Simulation summary

DFT-PBE predicts that In₂PO₅ (P1̄, #2) has an E_form of -1.83 eV per atom.
PET-OMat-S (machine-learned potential) predicts that WMoTe₄ (C2/m, #12) (remark: doubtful: it includes the strain energy of another functional's geometry) has an E_form of -0.17 eV per atom.
RPBE predicts that Cs₂Mg₂Br₃I₃ (P6̄m2, #187) has an E_form of -1.50 eV per atom.
WC predicts that Ga₅AlN₄P₂ (Cm, #8) (remark: doubtful: it includes the strain energy of another functional's geometry) has an E_form of -0.40 eV per atom.
r2SCAN+rVV10 predicts that WMoSeTe₃ (Pm, #6) (remark: doubtful: it includes the strain energy of another functional's geometry) has an E_form of -0.29 eV per atom.
PBE+D3(BJ) gives CeZrO₂S₂ (R3m, #160) an E_form of -2.54 eV per atom.
PET-OMat-S (machine-learned potential) gives Mo₃Sn (P6₃/mmc, #194) an E_form of 0.16 eV per atom.
PET-OMat-S (machine-learned potential) predicts that Sc₂Nb₂AuAg (Cm, #8) has an E_form of -0.12 eV per atom.
DFT-PBEsol gives TiSnO₄ (Cmmm, #65) an E_form of -2.44 eV per atom.
DFT-r2SCAN gives Na3YIn2S6 (C2/m) an E_form of -1.44 eV per atom.
r2SCAN+D3(BJ) gives a freestanding sheet of 2H-LaBr₂ (1 ML) (remark: doubtful: it includes the strain energy of another functional's geometry) an E_form of -2.11 eV per atom.
PET-MAD-S 1.6 (machine-learned potential) gives Mo₃ReS₅Te₃ (Pm, #6) (remark: doubtful: it includes the strain energy of another functional's geometry) an E_form of -0.52 eV per atom.
PET-OMat-S+D3(BJ) (machine-learned potential) predicts that Hf₂ZrS₃Se₃ (P3m1, #156) has an E_form of -1.52 eV per atom.
DFT-r2SCAN gives Y₂Lu₂S₅O (C2, #5) an E_form of -2.55 eV per atom.
DFT-PBEsol predicts that ScBN₂ (Pmn2₁, #31) has an E_form of -1.34 eV per atom.
PET-MAD-S 1.6+D3(BJ) (machine-learned potential) predicts that PbSiCS (R3m, #160) has an E_form of 0.38 eV per atom.
DFT (LDA) gives NiAl₅ (P2/m, #10) (remark: doubtful: it includes the strain energy of another functional's geometry) an E_form of -0.16 eV per atom.
vdW-DF-cx gives Pb₂Si₂Ge₃C (Fmm2, #42) (remark: doubtful: it includes the strain energy of another functional's geometry) an E_form of 0.45 eV per atom.
r2SCAN+rVV10 predicts that Sb₄Se₃Te₃ (C2/m, #12) (remark: doubtful: it includes the strain energy of another functional's geometry) has an E_form of -0.19 eV per atom.
rev-vdW-DF2 predicts that GaSc₂BN₄ (Aem2, #39) (remark: doubtful: it includes the strain energy of another functional's geometry) has an E_form of -1.28 eV per atom.
optB88-vdW gives CsCl-type RuSi (Pm3̄m, #221) (remark: doubtful: it includes the strain energy of another functional's geometry) an E_form of -0.37 eV per atom. When RuSi (phase not stated) is measured, the formation enthalpy is -67 kJ/mol, or -0.347 eV/atom (298 K).
DFT (LDA) predicts that AgPdAl₂ (Fm3̄m, #225) (remark: doubtful: it includes the strain energy of another functional's geometry) has an E_form of -0.47 eV per atom.
SevenNet-l3i5+D3(BJ) (machine-learned potential) predicts that Ba₂OI₂ (Ibam, #72) has an E_form of -2.44 eV per atom.
DFT-r2SCAN gives D023-ZrGa₃ (remark: doubtful: it includes the strain energy of another functional's geometry) an E_form of -0.52 eV per atom.